First-principles data

compound & case & functional & remark & result \\
\hline
gas-phase reaction HfI4 + SiH3NHSiH3 → Hf(N(SiH3)2)I3 + HI & second reactant: a molecular model of an imide bridge; surface modeled: silicon nitride & ωB97M-V//ωB97X-D3(BJ) & not checked against measurements; the new group bends back onto the metal, which a surface may not allow & ΔH$_{rxn}$ at 298 K 31.3 kJ/mol; free enthalpy of reaction Δ$_r$G at 100 °C and 1 bar 40.3 kJ/mol; free enthalpy of reaction Δ$_r$G at 200 °C and 1 bar 42.3 kJ/mol; free enthalpy of reaction Δ$_r$G at 300 °C and 1 bar 44.0 kJ/mol; free enthalpy of reaction Δ$_r$G at 400 °C and 1 bar 45.6 kJ/mol \\
gas-phase reaction Al(iPr-amd)(CH3)2 → Al(CH3CH(CH3)NC(CH2)NCH(CH3)CH3)(CH3) + CH4 & iPr-amd: N,N'-diisopropylacetamidinate & ωB97M(2)//PBE0-D3(BJ) & not checked against measurements & enthalpy of reaction at 298 K 138.8 kJ/mol \\
the gas-phase reaction cyclo[C(CH3)CH2CH2CHCHCH] → cyclo[C(CH3)CH2CHCHCHCH] + H & - & r2SCAN+rVV10//PBE0-D3(BJ) & - & enthalpy of reaction at 298 K 284.3 kJ/mol \\
gas-phase reaction Al(EtCp)(CH3)2 → Al(cyclo[C(CH2)CHCHCHCH])(CH3)2 + CH3 & - & CCSD(T)//PBE0-D3(BJ) & not checked against measurements & enthalpy of reaction at 298 K 312.8 kJ/mol \\
gas-phase reaction cyclo[C(CH2CH3)(SiCl3)CHCHCHCH] → cyclo[C(SiCl3)CHCHCHCH] + C2H5 & - & ωB97M-V//PBE0-D3(BJ) & - & enthalpy of reaction at 298 K 295.4 kJ/mol \\
gas-phase reaction TaI4 → TaI3 + I & - & RPBE//PBE0-D3(BJ) & not checked against measurements & enthalpy of reaction at 298 K 273.1 kJ/mol \\
gas-phase reaction Zr(NHMe)(OMe)3 → ZrH(OMe)3 + HN=CH2 & - & ωB97M-V//PBE0-D3(BJ) & not checked against measurements & enthalpy of reaction at 298 K 193.2 kJ/mol; reaction Gibbs energy, Δ$_r$G, at T = 298 K and p = 1 bar 150 kJ/mol; reaction Gibbs energy, Δ$_r$G, at T = 500 K and p = 1 bar 118 kJ/mol; reaction Gibbs energy, Δ$_r$G, at T = 700 K and p = 1 bar 86 kJ/mol \\
gas-phase oxidative addition of CH$_4$ to Pt(CH$_3$)$_2$ to form PtH(CH$_3$)$_3$ & - & r2SCAN-D4//ωB97X-D3(BJ) & the same calculation in ωB97M-V missed its lab check on transition metals' reaction enthalpies; a species has a lower, rearranged form & ΔH$_{rxn}$ at 298 K 77.8 kJ/mol \\
the gas-phase oxidative addition PtCl2(CO) + HI → PtHCl2I(CO) & - & CCSD(T)//ωB97X-D3(BJ) & the same calculation in ωB97M-V missed its lab check on transition metals' reaction enthalpies; a species has a lower, rearranged form & ΔH$_{rxn}$ at 298 K -45.4 kJ/mol \\
the gas-phase reaction SiMeCl3 + HF → SiMeFCl2 + HCl & - & ωB97M-V//PBE0-D3(BJ) & - & enthalpy of reaction at 298 K -49.8 kJ/mol; reaction Gibbs energy, Δ$_r$G, at T = 298 K and p = 1 bar -53 kJ/mol; reaction Gibbs energy, Δ$_r$G, at T = 500 K and p = 1 bar -55 kJ/mol; reaction Gibbs energy, Δ$_r$G, at T = 700 K and p = 1 bar -57 kJ/mol \\
the gas-phase reaction InCl2(NEt2) → InHCl2 + EtN=CHMe & - & r2SCAN-D4//PBE0-D3(BJ) & not checked against measurements & enthalpy of reaction at 298 K 76.6 kJ/mol \\
gas-phase reaction Al(CH3CH(CH2)CH3)2Cl → Al(CH3CH(CH2)CH3)(CH3)Cl + CH3CHCH2 & - & PBE0-D3(BJ) & not checked against measurements & enthalpy of reaction at 298 K 89.9 kJ/mol; entropy of reaction at 298 K and 1 bar 200 J/(mol K) \\
gas-phase reaction AlH2(OEt) → AlH + EtOH & - & PBE0-D3(BJ) & not checked against measurements & enthalpy of reaction at 298 K 250.4 kJ/mol; entropy of reaction at 298 K and 1 bar 129 J/(mol K) \\
gas-phase reaction B(OEt)3 + NH3 → B(NH2)(OEt)2 + EtOH & - & ωB97M(2)//PBE0-D3(BJ) & not checked against measurements & enthalpy of reaction at 298 K 38.1 kJ/mol \\
the gas-phase reaction HN(CH3)2 → CH3NH + CH3 & - & optB88-vdW//PBE0-D3(BJ) & - & enthalpy of reaction at 298 K 326.8 kJ/mol \\
the gas-phase reaction BiH2Et → BiH3 + C2H4 & - & ωB97M-V//PBE0-D3(BJ) & not checked against measurements & enthalpy of reaction at 298 K 98.2 kJ/mol; reaction Gibbs energy, Δ$_r$G, at T = 298 K and p = 1 bar 58 kJ/mol; reaction Gibbs energy, Δ$_r$G, at T = 500 K and p = 1 bar 30 kJ/mol; reaction Gibbs energy, Δ$_r$G, at T = 700 K and p = 1 bar 3 kJ/mol \\
gas-phase reaction Nb(NtBu)(NEt2)3 → Nb(NtBu)(NHEt)(NEt2)2 + C2H4 & - & ωB97M-V//PBE0-D3(BJ) & not checked against measurements & enthalpy of reaction at 298 K 79.3 kJ/mol; reaction Gibbs energy, Δ$_r$G, at T = 298 K and p = 1 bar 27 kJ/mol; reaction Gibbs energy, Δ$_r$G, at T = 500 K and p = 1 bar -9 kJ/mol; reaction Gibbs energy, Δ$_r$G, at T = 700 K and p = 1 bar -45 kJ/mol \\
gas-phase reaction Zn(iPr)2 + NH3 → Zn(iPr)(NH2) + C3H8 & - & ωB97M-V//PBE0-D3(BJ) & not checked against measurements & enthalpy of reaction at 298 K -57.2 kJ/mol; reaction Gibbs energy, Δ$_r$G, at T = 298 K and p = 1 bar -65 kJ/mol; reaction Gibbs energy, Δ$_r$G, at T = 500 K and p = 1 bar -72 kJ/mol; reaction Gibbs energy, Δ$_r$G, at T = 700 K and p = 1 bar -78 kJ/mol \\
formation of Ta(N(CH$_3$)$_2$)Br$_4$ and SiH$_3$Br from TaBr$_5$ and SiH$_3$N(CH$_3$)$_2$ by gas-phase ligand exchange & - & ωB97M-V//ωB97X-D3(BJ) & not checked against measurements & ΔH$_{rxn}$ at 298 K -43.0 kJ/mol; free enthalpy of reaction Δ$_r$G at 100 °C and 1 bar -43.5 kJ/mol; free enthalpy of reaction Δ$_r$G at 200 °C and 1 bar -43.5 kJ/mol; free enthalpy of reaction Δ$_r$G at 300 °C and 1 bar -43.5 kJ/mol; free enthalpy of reaction Δ$_r$G at 400 °C and 1 bar -43.5 kJ/mol \\
gas-phase reaction Ge(NEtMe)2 → Ge(NHMe)(NEtMe) + C2H4 & - & r2SCAN-D4//PBE0-D3(BJ) & not checked against measurements & enthalpy of reaction at 298 K 73.8 kJ/mol \\
gas-phase reaction Al(N(CH3)2)2(EtCp) → Al(cyclo[C(CHCH3)CHCHCHCH])(N(CH3)2) + HN(CH3)2 & - & r2SCAN-D4//PBE0-D3(BJ) & not checked against measurements & enthalpy of reaction at 298 K 228.7 kJ/mol \\
gas-phase reaction Ti(NMe2)3(OiPr) → Ti(NMe2)3(OH) + propene & - & r2SCAN-D4//PBE0-D3(BJ) & not checked against measurements & enthalpy of reaction at 298 K 75.7 kJ/mol \\
the gas-phase reaction Nb(OEt)5 + NH3 → Nb(NH2)(OEt)4 + EtOH & - & r2SCAN-D4//PBE0-D3(BJ) & not checked against measurements & enthalpy of reaction at 298 K 53.2 kJ/mol \\
gas-phase reaction LaBr3 + NH3 → LaBr2(NH2) + HBr & - & CCSD(T)//PBE0-D3(BJ) & not checked against measurements & enthalpy of reaction at 298 K 119.5 kJ/mol \\